Computed values

- Ga$_{2}$Se$_{5}$ (C2/m): r²SCAN+D4 average electron effective mass 0.24 m0
- ZrPt$_{4}$Pd (Cmcm), (010) surface, 11.9 Å thin film: HSE06 workfunction 4.66 eV
- MnRhCoZn (F$\bar{4}$3m), (110) surface, 6.1 Å thin film: GGA-PBEsol average nearest-neighbor distance ⟨d$_{NN}$⟩ 2.424 Å, vertical distance between the film's topmost and bottommost nuclei 4.557 Å, minimum interatomic distance 2.330 Å
- MnBiO$_{4}$ (Cmmm), (010) surface, 6.7 Å thin film: r²SCAN+rVV10 N(E) within ~0.2 eV of E$_{F}$ 0.265 states/eV per atom, spin polarization P close to the Fermi level 26.28 %, maximum spin magnetic moment on a single atom 2.777 μB
- Ag$_{2}$La$_{4}$HgSn (Pmmm), $\mathrm{Pb_{Sn}}$, 1/4 substitution: HISS N(E) within ~0.4 eV of E$_{F}$ 0.719 states/eV per atom
- Pd$_{4}$SeS$_{7}$ (P3m1): r²SCAN+D3(BJ) average volume per atom 17.7 Å^3/atom
- SrSn$_{5}$Te$_{6}$ (C2/m), (010) surface, 20.2 Å thin film: r²SCAN+rVV10 VBM depth below vacuum 4.87 eV
- CoPd$_{5}$Cu$_{6}$Sn$_{4}$ (Fmmm): GGA-PBEsol average volume per atom 14.5 Å^3/atom